La2Y4Sn3O2 in I4/mmm, Y_Sn^0 defect (8-fold site), 33-atom cell / r2SCAN+D3(BJ)-ATM (remark: doubtful: the average over energy may be far from the value at the Fermi level itself, and can even change the other way) / density of states within about 0.4 eV of the Fermi level: 0.727 states/eV per atom
Rh3Zn in I4/mmm, Hg_Zn defect, 1 in 8 / mBEEF / density of states within about 0.4 eV of the Fermi level: 0.795 states/eV per atom
TiWMo2Si8 in P4/mmm, neutral Ti vacancy, 48-atom cell / DFT-PBEsol / density of states within about 0.4 eV of the Fermi level: 0.247 states/eV per atom
ScHfIr2 in P4/mmm, Ta_Sc defect, 1 in 8 / DFT (r2SCAN) (remark: doubtful) / density of states within about 0.4 eV of the Fermi level: 0.605 states/eV per atom
La5Si2Te in Fmmm, neutral Te vacancy, 32-atom cell / DFT (r2SCAN) (remark: doubtful: this method may have relaxed the cell to another structure than the given one) / density of states within about 0.4 eV of the Fermi level: 1.005 states/eV per atom
Cr2ZnN in Cmcm / DFT-PBEsol / density of states within about 0.4 eV of the Fermi level: 0.885 states/eV per atom
Ti3GeN in Cmcm, N_i^0 defect, 30-atom cell / hybrid DFT (HSE06) / density of states within about 0.4 eV of the Fermi level: 0.374 states/eV per atom
BaPd2Ag4 in I4/mmm / DFT-PBEsol / density of states within about 0.4 eV of the Fermi level: 0.354 states/eV per atom
V2Cr3 in I4/mmm, neutral Cr vacancy (14-fold site), 25-atom cell / AM05 / density of states within about 0.4 eV of the Fermi level: 0.952 states/eV per atom
Ta7VC8 in P-1, Si substituting for C (site 4 of 4), 1 in 16 / DFT-PBEsol / density of states within about 0.4 eV of the Fermi level: 0.334 states/eV per atom
HfCrPt6 in P4/mmm / AM05+SOC / density of states within about 0.4 eV of the Fermi level: 0.851 states/eV per atom / largest spin moment on one atom: 2.933 μB / largest orbital moment on one atom, in size: 0.139 μB
VMoO5 in P4/n, K substituting for Mo, 1 in 4 / DFT (r2SCAN) / density of states within about 0.4 eV of the Fermi level: 0.297 states/eV per atom / spin polarisation near the Fermi level: -53.08 % / net spin moment of the cell: 1 μB / largest spin moment on one atom: 0.121 μB
ScTiAl6 in P4/mmm, Sc_Al^0 defect (next to 8 Al and 4 Ti), 32-atom cell / DFT-PBEsol / density of states within about 0.4 eV of the Fermi level: 0.448 states/eV per atom
Nb3Mo in P4/mmm, v_Mo^0 defect, 32-atom cell / DFT (r2SCAN) / density of states within about 0.4 eV of the Fermi level: 1.108 states/eV per atom
NbRuPt2 in P4/mmm, Cu_Pt defect, 25% Cu / r2SCAN+SOC / density of states within about 0.4 eV of the Fermi level: 0.426 states/eV per atom
Zr6BiSb in Pm-3, neutral Sb vacancy, 32-atom cell / DFT (r2SCAN) / density of states within about 0.4 eV of the Fermi level: 1.234 states/eV per atom